Computed values

Task: estimate the ωB97M-V//ωB97X-D3(BJ) result for the gas-phase dissociative electron attachment e⁻ + cyclohexene → C6H9 (SMILES [CH]1C=CCCC1) + H⁻ (remark: not checked against measurements).
Answer: thermochemical threshold E_th(0 K) 2.77 eV

Task: estimate the B2GP-PLYP-D3(BJ)//ωB97X-D3(BJ) result for the gas-phase ion-pair formation e⁻ + c-C4H3F5 → C4H3F4⁺ (SMILES F[C]1CC(F)C1(F)F) + F⁻ + e⁻ (parent molecule: 1,1,2,2,3-pentafluorocyclobutane) (remark: not checked against measurements).
Answer: thermochemical threshold E_th(0 K) 10.21 eV

Task: estimate the B2GP-PLYP-D3(BJ)//ωB97X-D3(BJ) result for the gas-phase electron-impact dissociative ionization SiHFClBr + e⁻ → F⁺ + SiHClBr + 2e⁻ (remark: not checked against measurements).
Answer: thermochemical threshold E_th(0 K) 23.87 eV

Q: What does r2SCAN-D4//ωB97X-D3(BJ) give for the gas-phase dissociative electron attachment e⁻ + GaH2(NEtMe) → GaH2 + NEtMe⁻ (remark: not checked against measurements)?
A: The thermochemical threshold E_th(0 K) is 2.68 eV.

Task: estimate the PBE0-D3(BJ)//ωB97X-D3(BJ) result for the gas-phase dissociative ionization e⁻ + InCl(OtBu) → InCl + OtBu⁺ (rearranged) + 2 e⁻ (remark: not checked against measurements).
Answer: thermochemical threshold E_th(0 K) 7.03 eV

Task: estimate the r2SCAN-D4//ωB97X-D3(BJ) result for dissociative electron attachment to gas-phase SiHI yielding SiI⁻ + H (remark: not checked against measurements).
Answer: thermochemical threshold E_th(0 K) 1.28 eV

Task: estimate the B2GP-PLYP-D3(BJ)//ωB97X-D3(BJ) result for F⁻ formation from gaseous AlF(OH)2 by electron-induced ion-pair dissociation, leaving Al(OH)2⁺ (remark: not checked against measurements; a structure keeps a stray imaginary mode).
Answer: thermochemical threshold E_th(0 K) 10.59 eV

Q: What does B2GP-PLYP-D3(BJ)//ωB97X-D3(BJ) give for the gas-phase dissociative ionization e⁻ + WO2(OH)(OtBu) → WO2(OH)⁺ + OtBu + 2 e⁻ (remark: not checked against measurements)?
A: The thermochemical threshold E_th(0 K) is 13.95 eV.

Q: What does PBE0-D3(BJ)//ωB97X-D3(BJ) give for the gas-phase ion-pair formation e⁻ + AlH2Ph → AlHPh⁺ + H⁻ + e⁻ (remark: not checked against measurements)?
A: The thermochemical threshold E_th(0 K) is 9.35 eV.

Task: estimate the B2GP-PLYP-D3(BJ)//ωB97X-D3(BJ) result for the reaction HNO3(g) + e⁻ → NO3⁺(g, loosely bound complex) + H(g) + 2e⁻ (parent molecule: nitric acid) (remark: this method's mean absolute error is over its lab check's limit).
Answer: thermochemical threshold E_th(0 K) 15.49 eV

Q: What does ωB97M-V//ωB97X-D3(BJ) give for the breakup of a free Si(OSiH3) molecule into atomic silicon and SiH3O⁻ on electron capture (remark: not checked against measurements)?
A: The thermochemical threshold E_th(0 K) is 2.06 eV.

Q: What does CCSD(T)//ωB97X-D3(BJ) give for the gas-phase dissociative electron attachment e⁻ + InF(NH2)2 → InF(NH2)⁻ + NH2 (remark: not checked against measurements)?
A: The thermochemical threshold E_th(0 K) is 0.57 eV.